First-principles data

RPBE gives a single Fe adatom at a close-packed step of Ni(100) (remark: the same calculation in r2SCAN+rVV10 missed its lab check on barriers) a terrace hopping barrier, upper terrace of 0.726 eV, a diffusion barrier for hopping along the lower step edge of 0.411 eV, a step-edge crossing barrier for a downward hop, referenced to the adatom at the upper edge of 1.051 eV, a ΔEES for the hopping mechanism, ETS(descent) − ETS(terrace) of 0.410 eV, a step-descent barrier by exchange, from the upper step edge of 0.713 eV and an ES barrier for descent by exchange, E_saddle(step) − E_saddle(terrace) of 0.072 eV.